SrRuOsO6(11-20) surface (P312, #149), 7.9 Å film; PBEsol; net magnetic moment μ: 0.07 μB/atom
CuCoS2, (11-20) slab, about 12 Å thick (on the ordered crystal's own axes), with Ni for the outermost Co; PBEsol; DOS near EF (about ±0.2 eV): 0.274 states/eV per atom
Sr2GeS4 (P21/m, #11), lutetium-for-strontium substitution (Lu_Sr) (site 2 of 2), 1 in 8; PBEsol; cell spin magnetic moment: 1 μ_B; maximum local spin moment: 0.163 μ_B
Ca5Ag3 (Fmmm, #69); r2SCAN+D3(BJ); DOS near EF (about ±0.4 eV): 0.650 states/eV per atom
PtNi3(10-10) surface (R-3m, #166), 4.5 Å film; r2SCAN+rVV10; vacuum work function: 4.87 eV
Ag3LaGa2O6 (C2/m); LDA; conduction-band effective mass: 0.38 m₀
Rb2BaCd2Se3S (Cm, #8); PET-MAD-S 1.6 (machine-learned potential); V/N: 33.8 Å³ per atom
uranium diarsenide(100) surface (P4/nmm, #129), 7.8 Å film; PBEsol; net magnetic moment μ: 0.34 μB/atom